DFT results

Within r²SCAN ΔSCF on r²SCAN+rVV10 geometries, a surface W atom (bonded to 10 W, and to Cl and Ta of the adsorbate; 0.1 Å above the adsorbate-free surface's top heavy atom; one of 2 alike) beside intact adsorbed TaCl5 on bare W(110) surface (adsorbed at an areal density of 0.88/nm²) (remark: its lab check passed, but had no case like this; partly dissociated, with a bond stretched by over 18%; at best metastable, as a reacted form is lower) is found to have a W 4f7/2 core-level binding energy relative to E_F (calibrated against one experimental peak) of 31.30 eV, a W 4f7/2 BE shift from the substrate signal of -0.09 eV, a ΔBE_initial(W 4f7/2) vs. substrate peak of 0.05 eV and a final-state relaxation term in BE(W 4f7/2) − BE(substrate W 4f7/2) of -0.14 eV.
A W atom (in Cl3W; bonded to 3 Cl, and to 4 Cu of the surface) of the adsorbed product of the step WCl4* → WCl3* + Cl* (earlier: WCl5 dissociates at its bond to Cl) on bare Cu(111) surface (adsorbed at an areal density of 1.14/nm²) was studied in r²SCAN ΔSCF on r²SCAN+rVV10 geometries (remark: its lab check passed, but had no case like this; its calibration, in a metal, may not carry over; the product may have lower forms; about the mean of a spin-split line; less sure for a transition metal in a compound), where its W 4f7/2 core-level binding energy relative to E_F (calibrated against one experimental peak) equals 32.08 eV.
Within r²SCAN ΔSCF on r²SCAN+rVV10 geometries, a W atom (in Cl3W; bonded to 3 Cl, and to 4 Ir of the surface) of the adsorbed product of the step WCl4* → WCl3* + Cl* (earlier: WCl5 dissociates at its bond to Cl) on bare Ir(111) surface (adsorbed at an areal density of 0.98/nm²) (remark: its lab check passed, but had no case like this; its calibration, in a metal, may not carry over; the product may have lower forms; less sure for a transition metal in a compound) is found to have a W 4f7/2 core-level binding energy relative to E_F (calibrated against one experimental peak) of 32.37 eV.
Within LAK ΔSCF on r²SCAN geometries, a W atom (bonded to 2 O at 2.08 to 2.33 Å and 6 W at 2.68 to 3.22 Å; in the electrode's outer plane) in a stack of amorphous Al₂O₃ film between (110)-oriented tungsten electrodes (remark: atoms' shifts narrowly missed their lab check; one small model of the interface; the stack has a lower, rebuilt form) is found to have a W 4f7/2 BE (vs. E_F, calibrated to one measured line) of 31.59 eV and a relative W 4f binding energy (mean line inside the electrode set to zero) of 0.42 eV.
Within r²SCAN ΔSCF, a W atom (bonded to 1 H at 1.86 Å and 10 W at 2.69 to 3.28 Å; bonded to the added H; 3.1 Å into the electrode from the electrode's outer plane that the polarization points towards) at interstitial H (3.1 Å into the electrode from the electrode's outer plane that the polarization points away from) in a stack of orthorhombic Hf₀.₅Zr₀.₅O₂ MIM structure (W(001) electrodes, O excess of 6.0 atoms/nm²) (remark: atoms' shifts narrowly missed their lab check; one small model of the interface; the stack has a lower, rebuilt form) is found to have a W 4f7/2 BE (vs. E_F, calibrated to one measured line) of 31.11 eV and a W 4f core-level shift relative to the mean binding energy inside the defect-free electrode of 0.13 eV.
A W atom (in F4W; bonded to 4 F, and to Al of the surface) of the adsorbed product of the step WF5* → WF4* + F* (earlier: WF6 dissociates at its bond to F) on bare Al(111) surface (adsorbed at an areal density of 0.91/nm²) was studied in RPBE ΔSCF on r²SCAN+rVV10 geometries (remark: its lab check passed, but had no case like this; not fully relaxed in its magnetic state; may be in another magnetic state; its calibration, in a metal, may not carry over; the product may have lower forms; less sure for a transition metal in a compound), where its W 4f7/2 core-level binding energy relative to E_F (calibrated against one experimental peak) equals 32.03 eV.
A W atom (in C10H24N3W; bonded to 3 N, and to 3 O of the surface) of the adsorbed product of the step O-H* + W(NtBu)2(NMe2)2 → O-W(NtBu)2(NMe2)* + HNMe2 on hydroxylated α-Al2O3(0001), with 15.3 bridging OH per nm² (coverage 0.73 per nm²) was studied in HSE06 ΔSCF on r²SCAN+rVV10 geometries (remark: its lab check passed, but had no case like this; its calibration, in a metal, may not carry over; the product may have lower forms; less sure for a transition metal in a compound), where its BE(W 4f7/2) relative to E_vac of the surface prior to adsorption (single-line experimental calibration) equals 37.34 eV.
A W atom (in Cl3H2NW; bonded to N and 3 Cl, and to 2 O of the surface) of the adsorbed product of the step O-WCl4* + NH3 → O-WCl3(NH2)* + HCl (earlier: WCl5 binds at O-H and loses Cl as HCl) on hydroxylated α-cristobalite SiO₂(101) (single silanols, 4.9 OH/nm²) (adsorbed at an areal density of 0.61/nm²) was studied in r²SCAN ΔSCF on r²SCAN+rVV10 geometries (remark: its lab check passed, but had no case like this; its calibration, in a metal, may not carry over; the product may have lower forms; about the mean of a spin-split line; less sure for a transition metal in a compound), where its BE(W 4f7/2) relative to E_vac of the surface prior to adsorption (single-line experimental calibration) equals 40.62 eV.